First-principles data

At the HSE06 level, C<sub>4</sub>Nb<sub>5</sub>Zr (P3m1) shows a computed bandgap of 0.00 eV. At the PBEsol level, CuGaIrZn (I-4m2) (+2.4% biaxial strain in the (001) plane) shows a V/N of 13.4 Å³/atom. According to LDA, half-Heusler CuMgSb (+3% biaxial strain in the (001) plane) (remark: without LO-TO splitting) has a highest Γ-point phonon frequency of 232 1/cm. According to r2SCAN, Mo<sub>17</sub>O<sub>47</sub> (P2/m) (remark: doubtful: it includes the strain energy of another functional's geometry) has a formation energy per atom of -2.14 eV per atom. At the mBEEF level, Ag<sub>2</sub>P<sub>2</sub>Yb (P-3m1) (on the lattice of YbZn2P2) shows a DOS near E<sub>F</sub> (about ±0.2 eV) of 0.735 states/eV per atom. According to r²SCAN+SOC, Ge<sub>2</sub>PbSnTi<sub>4</sub> (P2/m) has a formation energy per atom of -0.31 eV per atom. At the HSE06 level, Ga<sub>2</sub>STe<sub>2</sub> (Imm2) (+1.5% biaxial strain in the (100) plane) (remark: doubtful: two programs disagree under PBEsol) shows a minimum distance from Ga to its nearest neighbors of 2.233 Å and a largest Ga–ligand distance in the first coordination shell of 2.233 Å. At the r2SCAN level, Cd<sub>2</sub>GeO<sub>6</sub>Si (R3) shows a V/N of 10.9 Å³/atom.